DFT results

With SCAN+rVV10, we obtain for TiTaWAl (No. 216) a volume of 16.1 Å³ per atom. Calculations on ScTe (P63/mmc) (+1.6% biaxial strain in the (0001) plane) with optB86b-vdW yield a density of states within about 0.2 eV of the Fermi level of 0.601 states/eV per atom, an energy relative to the unstrained cell of 2.958 meV/atom and a mean in-plane stress, positive in tension of 1.238 GPa. Calculations on ordered Mg$_{0.4}$Zn$_{0.6}$Se (No. 160) with MACE-MPA-0 (machine-learned potential) (remark: without LO-TO splitting) yield a top optical phonon of 306 cm⁻¹. With r²SCAN, we obtain for InAu$_{2}$Sb (No. 6) (uniaxial strain ε = -0.75% along [010]) a volume of 22.1 Å³ per atom.